HfAl2O5 (amorphous), reaction Hf-O + NH3 → Hf-NH2 + H-O of one molecule with one Hf-O bond, at one 1.96 Å bond picked for a low product, with the attacked Hf bonded to 6 O, and the leaving O to 2 Hf at an angle of 139° to the bond, in the product; r2SCAN+rVV10 (remark: a learned potential made the glass; other bonds change too); attacked-Hf Bader charge: 2.63 e; QTAIM charge of the leaving O atom: -1.50 e; q_Bader(N of the molecule): -1.46 e; QTAIM charge of the transferred H atom: 0.64 e
Hf2Si2O5N2 (amorphous), reaction Hf-N + H2 → Hf-H + H-N of one molecule with one Hf-N bond, at one 2.41 Å bond picked as typical, with the attacked Hf bonded to 5 O and 3 N, and the leaving N to 2 Si and 2 Hf at angles of 90°, 97° and 129° to the bond, before the molecule comes; r2SCAN+rVV10 (remark: a learned potential made the glass); attacked-Hf Bader charge: 2.56 e; QTAIM charge of the leaving N atom: -2.16 e